DFT results

(112)-oriented NdIr₂Zn₉ surface (I4₁/amd)
functional: DFT (r2SCAN)
work function Φ: 4.08 eV

Y₄HfN₅ (I4)
functional: DFT (r2SCAN)
heat of formation: -1.97 eV atom⁻¹

Ca₇Pd₈GeTe₈O₄₈ (P3)
functional: DFT (r2SCAN)
bulk modulus B: 104 GPa

Ta₄Co₅ (I4/mmm)
functional: DFT (r2SCAN)
elongation ratio of the Wulff shape: 1
equilibrium crystal shape (ECS) flatness: 1.01
Wulff area fraction of the main facet family: 52 %
Wulff-averaged surface energy: 2.68 J m-2
formation energy of a 5 nm nanoparticle: 0.235 eV atom⁻¹
Wulff shape sphericity Ψ: 0.95

Y₂Zn₃ (Cmcm)
functional: DFT (r2SCAN)
volume per atom: 21.4 Å³ per atom

HfZr3O (R-3), (11-20) surface
functional: DFT (r2SCAN)
work function Φ: 3.68 eV

thallium tetracyanoborate (I4₁/a)
functional: derived from HSE06, and from the study of self-trapping (r2SCAN+rVV10, with the carrier's self-interaction removed), with any spin-orbit correction
theoretical band gap (including any spin-orbit correction) minus the self-trapped hole level depth: 3.30 eV

ZrGeO4 (I41/a), (001) surface
functional: r2SCAN+rVV10
EA (semi-local DFT): 3.39 eV
VBM depth below vacuum (semi-local functional): 7.98 eV

Sr7Au5 (C2/m), (20-3) surface
functional: DFT (r2SCAN)
surface formation energy: 0.51 J m-2

Ag₂MgSiSe₄ (I4̄2m)
functional: HSE06 with spin-orbit coupling where it matters, averaged at 300 K, over all directions
average effective mass of holes with the HSE06 hybrid functional: 1.03 m0

DyClF2 (P21/m)
functional: optB86b-vdW
ρ_calc: 6.27 g/cm^3
energy relative to the most stable decomposition products: -10 meV per atom

(110)-oriented RhSbSe surface (P2₁3)
functional: r2SCAN+rVV10
surface formation energy: 1.52 J m-2